First-principles data

Crystal; Functional; Remark; Result
gas-phase dissociative electron attachment e⁻ + GeH(OMe)2 → Ge(OMe)2⁻ + H; CCSD(T)//ωB97X-D3(BJ); not checked against measurements; thermodynamic threshold energy at 0 K 0.86 eV
cyclo[CH(SiCl3)CHCHCHCH] adsorbed on Si-terminated tetragonal MoSi2(112); RPBE//rev-vdW-DF2; the same calculation in rev-vdW-DF2 missed its lab check; "binding energy to the surface (negative if bound) -0.59 eV; reaction energy of formation from gaseous HCl, SiH4, CH4 and H2 3.92 eV"